Calculated properties

NbMoS4 in Cmm2; r2SCAN+rVV10; Nb 4d orbital occupancy per atom 4.0; Mo 4d orbital occupancy per atom 5.1; DOS-weighted average of E − E_VBM over occupied Mo 4d states -2.90 eV; S 3p orbital occupancy per atom 4.3; DOS-weighted average of E − E_VBM over occupied S 3p states -3.05 eV
GeIn₂Ir₂RhY₃ in Amm2, No. 38; r²SCAN; Y 4d orbital occupancy per atom 2.0; Y 4d-band center vs. EF (occupied states) -2.68 eV; Rh 4d orbital occupancy per atom 8.4; Rh 4d-band center vs. EF (occupied states) -2.53 eV; Ir 5d orbital occupancy per atom 8.2; Ir 5d-band center vs. EF (occupied states) -2.43 eV
Au₂La₃Zn in Cmmm, No. 65; r²SCAN; Zn 3d orbital occupancy per atom 9.9; Zn 3d-band center vs. EF (occupied states) -7.20 eV
SrEuH2Br2 in P4mm; r²SCAN; Br 4p orbital occupancy per atom 5.5; DOS-weighted average of E − E_VBM over occupied Br 4p states -5.13 eV
Cs3(SeO4)F in I4/mcm; r²SCAN; Cs 5p orbital occupancy per atom 5.9; DOS-weighted average of E − E_VBM over occupied Cs 5p states -5.78 eV; Se 4p orbital occupancy per atom 1.4; DOS-weighted average of E − E_VBM over occupied Se 4p states -4.59 eV; O 2p orbital occupancy per atom 5.0; DOS-weighted average of E − E_VBM over occupied O 2p states -1.57 eV
CaGe₂Sr₂Zn₂ in R3̄m, No. 166; r2SCAN+rVV10; Zn 3d orbital occupancy per atom 10; Zn 3d-band center vs. EF (occupied states) -7.78 eV; Ge 4s orbital occupancy per atom 1.7; Ge 4s-band center vs. EF (occupied states) -8.73 eV; Ge 4p orbital occupancy per atom 4.3; Ge 4p-band center vs. EF (occupied states) -2.43 eV
AgBa₂Sr in Cmcm, No. 63; r²SCAN; Ba 5p orbital occupancy per atom 6.0; Ba 5p-band center vs. EF (occupied states) -14.65 eV; Ag 4d orbital occupancy per atom 9.9; Ag 4d-band center vs. EF (occupied states) -4.93 eV
Ge₃La₄Si in Pmm2, No. 25; r²SCAN; La 5d orbital occupancy per atom 2.2; La 5d-band center vs. EF (occupied states) -1.93 eV; La 4f orbital occupancy per atom 0.1; La 4f-band center vs. EF (occupied states) -1.66 eV; Ge 4s orbital occupancy per atom 1.3; Ge 4s-band center vs. EF (occupied states) -8.50 eV
AuPt₂Zn₄ in Cmmm, No. 65; r²SCAN; Pt 5d orbital occupancy per atom 9.3; Pt 5d-band center vs. EF (occupied states) -3.71 eV; Au 5d orbital occupancy per atom 9.8; Au 5d-band center vs. EF (occupied states) -5.38 eV; Zn 3d orbital occupancy per atom 10; Zn 3d-band center vs. EF (occupied states) -7.65 eV
Ni₃Sc₂Si₂ in Pbam, No. 55; r²SCAN; Sc 3d orbital occupancy per atom 2.0; Sc 3d-band center vs. EF (occupied states) -2.22 eV; Ni 3d orbital occupancy per atom 8.8; Ni 3d-band center vs. EF (occupied states) -2.25 eV; Si 3p orbital occupancy per atom 3.2; Si 3p-band center vs. EF (occupied states) -3.79 eV
Br₆KNa₂Pu in R3, No. 146; r2SCAN+U; K 3p orbital occupancy per atom 6.0; DOS-weighted average of E − E_VBM over occupied K 3p states -12.61 eV; Pu 6d orbital occupancy per atom 1.8; Pu 5f orbital occupancy per atom 5.2; DOS-weighted average of E − E_VBM over occupied Pu 5f states -0.56 eV; Br 4p orbital occupancy per atom 5.5
Ag₂Rb₂S₄Si in C2/c, No. 15; r2SCAN+rVV10; Rb 4p orbital occupancy per atom 6.0; DOS-weighted average of E − E_VBM over occupied Rb 4p states -10.53 eV; Ag 4d orbital occupancy per atom 9.8; DOS-weighted average of E − E_VBM over occupied Ag 4d states -3.07 eV; Si 3p orbital occupancy per atom 2.2; S 3p orbital occupancy per atom 4.9
Ca₂GeSe₄Sn in P2/m, No. 10; r2SCAN+rVV10; Se 4p orbital occupancy per atom 4.9; DOS-weighted average of E − E_VBM over occupied Se 4p states -2.82 eV
NaP₃Zn₄ in R3̄m, No. 166; r²SCAN; Zn 3d orbital occupancy per atom 10; DOS-weighted average of E − E_VBM over occupied Zn 3d states -7.45 eV; P 3p orbital occupancy per atom 4.8; DOS-weighted average of E − E_VBM over occupied P 3p states -3.02 eV
Pr₂Se₅U in Pnma, No. 62; r2SCAN+rVV10; Pr 5d orbital occupancy per atom 1.8; U 6d orbital occupancy per atom 2.4; U 5f orbital occupancy per atom 2.9; DOS-weighted average of E − E_VBM over occupied U 5f states -0.92 eV; Se 4p orbital occupancy per atom 4.5; DOS-weighted average of E − E_VBM over occupied Se 4p states -2.87 eV
C₅H₅CuIN₃O in C2/c, No. 15; r2SCAN+rVV10; N 2p orbital occupancy per atom 3.5; DOS-weighted average of E − E_VBM over occupied N 2p states -6.47 eV; H 1s orbital occupancy per atom 0.6; DOS-weighted average of E − E_VBM over occupied H 1s states -8.30 eV; I 5p orbital occupancy per atom 5.5; DOS-weighted average of E − E_VBM over occupied I 5p states -3.14 eV
Cl₆Cu₂Hf in C2/c, No. 15; r2SCAN+rVV10; Cu 3d orbital occupancy per atom 9.8; DOS-weighted average of E − E_VBM over occupied Cu 3d states -1.08 eV; Hf 5d orbital occupancy per atom 2.4; Cl 3p orbital occupancy per atom 5.4; DOS-weighted average of E − E_VBM over occupied Cl 3p states -4.02 eV
GeLa₄P₂S in P2/m, No. 10; r2SCAN+rVV10; La 5d orbital occupancy per atom 2.0; La 4f orbital occupancy per atom 0.2; La 4f-band center vs. EF (occupied states) -1.62 eV; Ge 4s orbital occupancy per atom 1.4; Ge 4s-band center vs. EF (occupied states) -7.18 eV; Ge 4p orbital occupancy per atom 3.1
HKS₄ in P1̄, No. 2; r2SCAN+rVV10; K 3p orbital occupancy per atom 6.0; DOS-weighted average of E − E_VBM over occupied K 3p states -13.30 eV; H 1s orbital occupancy per atom 0.5; DOS-weighted average of E − E_VBM over occupied H 1s states -6.08 eV; S 3p orbital occupancy per atom 4.3; DOS-weighted average of E − E_VBM over occupied S 3p states -3.44 eV
Sc6RhPd2 in Immm; r²SCAN; Sc 3d orbital occupancy per atom 1.8; Sc 3d-band center vs. EF (occupied states) -1.55 eV; Rh 4d orbital occupancy per atom 8.4; Rh 4d-band center vs. EF (occupied states) -2.66 eV; Pd 4d orbital occupancy per atom 9.3; Pd 4d-band center vs. EF (occupied states) -3.99 eV
As₂CaNi in P4/nmm, No. 129; r²SCAN; Ni 3d orbital occupancy per atom 8.9; Ni 3d-band center vs. EF (occupied states) -2.28 eV; As 4s orbital occupancy per atom 1.8; As 4s-band center vs. EF (occupied states) -11.09 eV; As 4p orbital occupancy per atom 3.9; As 4p-band center vs. EF (occupied states) -3.25 eV
clathrate-I silicon; r²SCAN; Si 3p orbital occupancy per atom 2.8; DOS-weighted average of E − E_VBM over occupied Si 3p states -2.90 eV
GeNiZr₄ in P4/mcc, No. 124; r²SCAN; Ge 4p orbital occupancy per atom 3.0; Ge 4p-band center vs. EF (occupied states) -2.89 eV
C₁₅H₁₅Cl₂N₅OPd in P1̄, No. 2; r2SCAN+rVV10; N 2p orbital occupancy per atom 3.4; DOS-weighted average of E − E_VBM over occupied N 2p states -4.52 eV; H 1s orbital occupancy per atom 0.6; DOS-weighted average of E − E_VBM over occupied H 1s states -5.67 eV; Cl 3p orbital occupancy per atom 5.5; DOS-weighted average of E − E_VBM over occupied Cl 3p states -1.59 eV
O₃₁Sr₁₆V₈ in P1, No. 1; r2SCAN+U; V 3d orbital occupancy per atom 3.0; DOS-weighted average of E − E_VBM over occupied V 3d states -3.77 eV; O 2p orbital occupancy per atom 5.2; DOS-weighted average of E − E_VBM over occupied O 2p states -3.78 eV
Ag4ZnGa7 in P-3m1; r²SCAN; Ag 4d orbital occupancy per atom 9.8; Ag 4d-band center vs. EF (occupied states) -5.39 eV; Zn 3d orbital occupancy per atom 10; Zn 3d-band center vs. EF (occupied states) -7.81 eV; Ga 4s orbital occupancy per atom 1.3; Ga 4s-band center vs. EF (occupied states) -5.89 eV
BiMnSe2Cl in C2/m; r2SCAN+rVV10; Bi 6s orbital occupancy per atom 1.9; DOS-weighted average of E − E_VBM over occupied Bi 6s states -10.80 eV; Bi 6p orbital occupancy per atom 2.3; Mn 3d orbital occupancy per atom 5.3; DOS-weighted average of E − E_VBM over occupied Mn 3d states -3.05 eV; Se 4p orbital occupancy per atom 4.7
Cs5RbH6 in C2/m; r2SCAN+rVV10; Cs 5p orbital occupancy per atom 6.0; DOS-weighted average of E − E_VBM over occupied Cs 5p states -8.41 eV; Rb 4p orbital occupancy per atom 6.0; DOS-weighted average of E − E_VBM over occupied Rb 4p states -10.80 eV; H 1s orbital occupancy per atom 1.6; DOS-weighted average of E − E_VBM over occupied H 1s states -0.66 eV
MnCoPtGa in F-43m; r²SCAN; Ga 4s orbital occupancy per atom 1.2; Ga 4s-band center vs. EF (occupied states) -7.64 eV; Ga 4p orbital occupancy per atom 2.7; Ga 4p-band center vs. EF (occupied states) -4.08 eV
MnSiO3 in Pbcn; r2SCAN+U; Mn 3d orbital occupancy per atom 5.2; DOS-weighted average of E − E_VBM over occupied Mn 3d states -2.48 eV; Si 3p orbital occupancy per atom 0.9; DOS-weighted average of E − E_VBM over occupied Si 3p states -6.07 eV; O 2p orbital occupancy per atom 5.2; DOS-weighted average of E − E_VBM over occupied O 2p states -4.38 eV
As₂RhSr in Cmcm, No. 63; r²SCAN; Rh 4d orbital occupancy per atom 8.4; Rh 4d-band center vs. EF (occupied states) -2.84 eV; As 4s orbital occupancy per atom 1.7; As 4s-band center vs. EF (occupied states) -11.31 eV; As 4p orbital occupancy per atom 3.8; As 4p-band center vs. EF (occupied states) -3.45 eV
GaRh₂Y₆ in Immm, No. 71; r²SCAN; Y 4d orbital occupancy per atom 2.0; Y 4d-band center vs. EF (occupied states) -1.67 eV; Rh 4d orbital occupancy per atom 8.4; Rh 4d-band center vs. EF (occupied states) -2.70 eV; Ga 4s orbital occupancy per atom 1.2; Ga 4s-band center vs. EF (occupied states) -6.18 eV